First-principles data

Crystal; Symmetry; System; Method; Volume per atom [Å³ per atom]
Zr1.5Ti0.5S; Pnnm; randomly mixed alloy; r²SCAN; 17.7